{"formula": "Ca₄P₂O", "sg": "I4/mmm, #139", "xc": "r2SCAN+rVV10", "bulk modulus K [GPa]": 68}
{"formula": "Ga₃GeTe₂", "sg": "R3m, #160", "xc": "r2SCAN+rVV10", "V/N [Å3/atom]": 28}